Computed values

DFT-r2SCAN gives Pr2TiO5 (Pnma, No. 62) (at a temperature of 600 K) a lattice thermal conductivity (a) of 2.1 W/(m K), a lattice thermal conductivity (b) of 3.9 W/(m K) and a lattice thermal conductivity (c) of 1.9 W/(m K).
r²SCAN+U predicts that MnIn(BF4)2 (P-3m1) (remark: has imaginary modes) has a most imaginary phonon frequency of -94 cm-1.
HSE06 + spin-orbit coupling gives CdSnSbP (I212121) a undoped Seebeck coefficient with scattering by density of states (300 K) of -478 μV/K, a undoped Seebeck coefficient with scattering by density of states (600 K) of -239 μV/K and a undoped Seebeck coefficient with scattering by density of states (900 K) of -160 μV/K.
DFT-r2SCAN gives sodium hexafluorotitanate (P321, No. 150) (remark: signs depend on the cell's orientation) a Pockels coefficient (r41) of 0.23 pm/V and a Pockels coefficient (r11) of 0.07 pm/V.
DFT-r2SCAN gives GaRuO4 (P21/c, No. 14) (at a temperature of 600 K) a frequency below which heat is carried in 100 nm grains (50%) of 113 cm-1 and a frequency below which heat is carried in 100 nm grains (90%) of 273 cm-1.
DFT-r2SCAN predicts that Rb2USi4O12 (P-1) has a rms displacement at 298 K (Si, a) of 0.087 Å, a rms displacement at 298 K (Si, b) of 0.114 Å, a rms displacement at 298 K (Si, c) of 0.085 Å, a rms displacement at 298 K (O, a) of 0.124 Å, a rms displacement at 298 K (O, b) of 0.141 Å and a rms displacement at 298 K (O, c) of 0.126 Å.
DFT-r2SCAN predicts that Na2CeS3 (C2/m) has an energy above hull of 0.0 meV/atom, a cohesive energy of 4.29 eV/atom and a density of 3.34 g/cm³.
DFT-r2SCAN predicts that BaSi2B2O8 (Pnma) (at 600 K) has a median free path (heat carriers) of 18 nm, a median speed (heat carriers) of 3.0 km/s and a median lifetime (heat carriers) of 5.3 ps.
DFT-r2SCAN predicts that RbNaTiO3 (C2/c, No. 15) has a calculated least direct gap of 4.13 eV.
r²SCAN+U gives Mn2CrSbO6 (P21/c) (remark: without LO-TO splitting) a highest zone-center phonon frequency of 725 cm-1.
DFT-r2SCAN gives the W 4f photoelectron line of WAl4 (Cm, No. 8) (reference: tungsten, in space group 229) a binding energy from the Fermi level of 30.20 eV, a binding energy shift of -1.20 eV, an initial state part of the shift of -1.04 eV and a screening part of the shift of -0.16 eV.
DFT-r2SCAN predicts that AgScP2O7 (P21/c, No. 14) has a rms displacement along one axis at 0 K (Ag) of 0.056 Å, a rms displacement along one axis at 0 K (Sc) of 0.041 Å, a rms displacement along one axis at 0 K (P) of 0.041 Å and a rms displacement along one axis at 0 K (O) of 0.061 Å.
DFT-HSE06 gives tellurium trioxide (P6322, No. 182) an electronic permittivity of 4.52, a refractive index of 2.13, a birefringence of 0.050, a reflectance below the gap of 0.130 and an electronic polarisability of 5.65 Å³ per formula unit.
HSE06 + spin-orbit coupling gives Li2MgSi (P-43m, No. 215) a undoped Seebeck coefficient (300 K) of 293 μV/K, a undoped Seebeck coefficient (600 K) of 151 μV/K and a undoped Seebeck coefficient (900 K) of 105 μV/K.
r²SCAN + spin-orbit coupling gives electrons as charge carriers in alpha-cristobalite germanium dioxide a highest power factor over relaxation time (300 K) of 2.8 ×10¹⁰ W/(m K² s), a highest power factor over relaxation time (600 K) of 7.7 ×10¹⁰ W/(m K² s) and a highest power factor over relaxation time (900 K) of 14 ×10¹⁰ W/(m K² s).
HSE06 + spin-orbit coupling gives electrons in BaY2F8 (C2/m) a Seebeck coefficient at 300 K (doping 1e+18 per cm³) of -487 μV/K, a Seebeck coefficient at 300 K (doping 1e+19 per cm³) of -292 μV/K, a Seebeck coefficient at 300 K (doping 1e+20 per cm³) of -125 μV/K and a Seebeck coefficient at 300 K (doping 1e+21 per cm³) of -66 μV/K.
HSE06 + spin-orbit coupling gives CuAsO3 (R-3, No. 148) a undoped Seebeck coefficient with scattering by density of states (600 K) of -555 μV/K and a undoped Seebeck coefficient with scattering by density of states (900 K) of -336 μV/K.
DFT-r2SCAN gives W5Si3-type Cr5Si3 a rms displacement along one axis at 0 K (Cr) of 0.039 Å and a rms displacement along one axis at 0 K (Si) of 0.045 Å.
DFT-r2SCAN gives Ba3Hf2O7 (I4/mmm, No. 139) a mean on site force constant (Ba) of 101 N/m, a mean on site force constant (Hf) of 364 N/m and a mean on site force constant (O) of 154 N/m.
r²SCAN and r²SCAN+rVV10 gives LiAl2(OH)6Cl (P63/mcm) a highest polar longitudinal frequency of 3713 cm-1.
DFT-r2SCAN predicts that antiperovskite Ca3BiN (Pm-3m, No. 221) (at a temperature of 600 K) has a frequency below which heat is carried in 100 nm grains (50%) of 114 cm-1 and a frequency below which heat is carried in 100 nm grains (90%) of 304 cm-1.
r²SCAN+U and HSE06 predicts that ZnMnO2 (I-42d, No. 122) has an elastic constant (C11) of 159 GPa, an elastic constant (C12) of 126 GPa, an elastic constant (C13) of 123 GPa, an elastic constant (C33) of 148 GPa, an elastic constant (C44) of 51.3 GPa and an elastic constant (C66) of 48.9 GPa.
DFT-r2SCAN gives La2B8O15 (P2/c, No. 13) a rms displacement at 298 K (O, a) of 0.065 Å, a rms displacement at 298 K (O, b) of 0.065 Å and a rms displacement at 298 K (O, c) of 0.071 Å.
HSE06 + spin-orbit coupling predicts that electrons as charge carriers in chalcopyrite magnesium silicon nitride has a Seebeck coefficient at 600 K (doping 1e+18 per cm³) of -469 μV/K, a Seebeck coefficient at 600 K (doping 1e+19 per cm³) of -274 μV/K and a Seebeck coefficient at 600 K (doping 1e+20 per cm³) of -106 μV/K.
r²SCAN + spin-orbit coupling gives electrons as charge carriers in Ba2SnSbAs (P21/m, No. 11) (remark: The undoped crystal's own electrons and holes change the coefficient by 10 μV/K or more up to 10¹⁸ per cm³ at 300 K, up to 10¹⁹ at 600 K and up to 10¹⁹ at 900 K, and the second set's often at heavier doping and lower temperature too. Those values hang on the gap, and on giving electrons and holes the same relaxation time. r2SCAN usually makes a gap too narrow. HSE06 gives these bands a gap of 0.28 eV) a Seebeck coefficient at 900 K (doping 1e+18 per cm³) of -107 μV/K, a Seebeck coefficient at 900 K (doping 1e+19 per cm³) of -127 μV/K and a Seebeck coefficient at 900 K (doping 1e+20 per cm³) of -138 μV/K.
r²SCAN+U gives NiCo(TeO3)2 (C2, No. 5) (at a temperature of 600 K) a median speed (heat carriers along the best direction) of 1.8 km/s and a median lifetime (heat carriers along the best direction) of 3.4 ps.
DFT-r2SCAN gives ordered inverse spinel magnesium indium oxide (P4122, No. 91) a refractive indices for light polarised (across c) of 2.005 and a refractive indices for light polarised (along c) of 2.002.
DFT-r2SCAN gives perovskite barium hafnium sulfide a rms displacement along one axis at 298 K (Ba) of 0.118 Å, a rms displacement along one axis at 298 K (Hf) of 0.083 Å and a rms displacement along one axis at 298 K (S) of 0.106 Å.
HSE06 + spin-orbit coupling predicts that positive charge carriers (holes) in Ca3P4 (Fdd2, No. 43) has a Seebeck coefficient at 900 K (doping 1e+18 per cm³) of 753 μV/K, a Seebeck coefficient at 900 K (doping 1e+19 per cm³) of 562 μV/K, a Seebeck coefficient at 900 K (doping 1e+20 per cm³) of 364 μV/K and a Seebeck coefficient at 900 K (doping 1e+21 per cm³) of 170 μV/K.
DFT-r2SCAN predicts that Ba3Hf2O5S2 (I4/mmm) (at 300 K) has a median free path (heat carriers) of 19 nm, a median speed (heat carriers) of 2.3 km/s and a median lifetime (heat carriers) of 7.7 ps.
DFT-r2SCAN predicts that AuAlS2 (R-3m, No. 166) (at a temperature of 600 K) has a cubic forces at classical thermal displacements percent of harmonic of 23, a four phonon percent of heat carrying phonons scattering of 22 and a tunnelling percent of conductivity of 3.
HSE06 + spin-orbit coupling predicts that electrons in AgBi4F13 (I-4) (remark: The electrons are so heavy that they may hop rather than move in bands, which the calculation assumes) has a highest power factor over relaxation time (300 K) of 11 ×10¹⁰ W/(m K² s), a highest power factor over relaxation time (600 K) of 14 ×10¹⁰ W/(m K² s) and a highest power factor over relaxation time (900 K) of 16 ×10¹⁰ W/(m K² s).